First-principles data

When Mo₆KS₁₂ (P1̄, triclinic) is calculated with r2SCAN, the cell volume per atom is 23.6 Å^3/atom.
When PbCu2S3 (Cc) is calculated with HSE06, the cell volume per atom is 21.1 Å^3/atom.
When CuPdY₃ (R3, rhombohedral) is calculated with revTPSS, the magnetic moment per atom is 0.00 Bohr magnetons per atom.
We ran r²SCAN+rVV10 on RbNa2In(PO4)2 (P-3) and found that its magnetic moment per atom is 0.00 Bohr magnetons per atom.
We ran r2SCAN on Fe₃Y (R3̄m, rhombohedral) and found that its density ρ is 6.76 g/cm^3, its signed distance to the hull of all other phases (positive above) is 29 meV/atom, its energy of cohesion is 4.52 eV per atom and its DOS(EF) is 0.59 per eV per atom.
When AgCaPO₄ (Cmcm, orthorhombic) is calculated with r2SCAN, the cell volume per atom is 12.8 Å^3/atom.
We ran HSE06 on Ca₂TeSe (P6₃/mmc, hexagonal) and found that its calculated smallest direct band-gap energy Eg,dir is 3.26 eV and its calculated Eg^SOC is 2.02 eV.
We ran r²SCAN+rVV10 on Sc₈Rb₃S₁₂ (P2/m, monoclinic) (spin-restricted) and found that its ΔEf is -2.10 eV per atom.
We ran r2SCAN on the (110) surface of Mg15NiO16 (P42/mmc) (no spin) (remark: perhaps lowered by a distortion) and found that its surface energy per unit area is 0.15 J/m².
We ran r2SCAN on AlAs (Pbca) and found that its magnetic moment per atom is 0.00 Bohr magnetons per atom.
When the (301) Cu₁₇SiP₉ surface (I4̄m2, tetragonal) is calculated with r2SCAN, the surface energy per unit area is 0.71 J/m².
We ran optB86b-vdW on Tl2CaTe2 (R-3m) and found that its cell volume per atom is 34.5 Å^3/atom.
When HgZr₃C₂Sb₂ (R3̄m, rhombohedral) is calculated with r2SCAN, the G is 23 GPa and the Young's modulus is 60 GPa.
When Zr₂Y₁₇N₂₁ (Pmmm, orthorhombic) is calculated with r2SCAN, the density ρ is 5.64 g/cm^3, the signed distance to the hull of all other phases (positive above) is 41 meV/atom, the energy of cohesion is 6.39 eV per atom and the DOS(EF) is 0.13 per eV per atom.
When NiCoFe₂Sb₈ (P1̄, triclinic) is calculated with r2SCAN, the G is 66 GPa and the Young's modulus is 161 GPa.
When the (112̄1) Ca₅As₃ surface (P6₃/mcm, hexagonal) is calculated with r²SCAN+rVV10, the electron work function is 2.61 eV.